Simulation summary

GaAs (gallium monoarsenide), (110) surface plane, 8.0 Å thick layer | r²SCAN | surface energy: 0.71 J/m2; vs measured: surface energy = 0.73 J/m² (single crystal, (110) face, indentation bend fracture)
rutile magnesium difluoride, neutral H interstitial defect (H_i), 24-atom simulation cell | r²SCAN | net spin moment of the cell: 1 μB | largest spin moment on one atom: 0.629 μB
trigonal InBPSb(11-20) surface (No. 156), 7.8 Å thick layer | PBEsol | surface energy: 0.52 J/m2
hexagonal LiC6(10-10) surface (No. 191), 7.5 Å thick layer | r²SCAN | work function: 5.70 eV
SnPtSe4 (C2/m), sheet, 1 layer | HSEsol | theoretical band gap: 1.48 eV
W2Te3S, sheet | PBEsol | electron affinity: 3.64 eV
hexagonal SiGe(10-10) surface (No. 186), H-passivated thin film, t = 13.6 Å | PBEsol | electron affinity: 3.81 eV
rutile MnF2 (P42/mnm), neutral F vacancy, 24-atom cell | PBE | net spin moment of the cell: 1 μB | largest spin moment on one atom: 4.577 μB
orthorhombic TiSi (titanium monosilicide) (No. 65), neutral Si monovacancy (V_Si), 32-atom simulation cell | PBE | density of states within about 0.4 eV of the Fermi level: 0.702 states/eV per atom
tetragonal NbN (niobium(III) nitride) (No. 109), (110) surface plane, 5.1 Å thick layer | PBE | surface energy: 2.72 J/m2
orthorhombic AgW2(001) surface (No. 69), 6.9 Å thick layer | WC | density of states within about 0.2 eV of the Fermi level: 0.994 states/eV per atom
MgGeP2 (I-42d) | PBE | formation energy: -0.34 eV/atom
orthorhombic InI (indium monoiodide) (No. 63), (001) surface plane, 11.7 Å thick layer | BLYP | electron affinity: 3.32 eV
tetragonal Ru6NbTa (No. 123), neutral Nb monovacancy (V_Nb), 32-atom simulation cell | PBEsol | mean outward shift of the defect site's first shell of neighbours: -0.086 Å | largest shift of a host atom: 0.115 Å
AlSb (aluminium antimonide) | revPBE+D3 | theoretical band gap: 1.30 eV; vs measured: band gap = 1.63 eV (300 K, bulk)
hexagonal MoSeTe (No. 186), neutral Mo monovacancy (V_Mo), 24-atom simulation cell | rev-vdW-DF2 | mean outward shift of the defect site's first shell of neighbours: -0.048 Å | largest shift of a host atom: 0.092 Å